DFT results

| Crystal | Case | Theory | Remark | Result |
|---|---|---|---|---|
| (3 NH2 + 1 NH3) per 4 top Al atoms on AlN(0001) | tricarbonyl(trimethylenemethane)ruthenium adsorbed, 1.00 nm² of surface per supercell | optB88-vdW//r2SCAN+rVV10 | not checked against measurements; the polar slab has an unscreened field | molecular adsorption energy, E(surface + molecule) − E(surface) − E(molecule) -0.63 eV |
| a free-standing (101) film of 12 cation layers cut from polar orthorhombic (Pca21) ZrO2 | polar axis c, 1×2 cell, with 1 × (O²⁻ added on the positive face and O²⁻ taken off on the negative face) per 74 Å² cell | r2SCAN+rVV10 | not checked against measurements | specific surface energy (mean of both faces) 2.0 J/m²; energy with respect to the bulk monoclinic (P21/c) phase 412.9 meV per cation; total energy of the corresponding bulk phase relative to the bulk m-phase (P21/c) 34.8 meV per cation; E_vac at the face with positive polarisation charge referenced to E_vac at the face with negative polarisation charge 0.59 eV |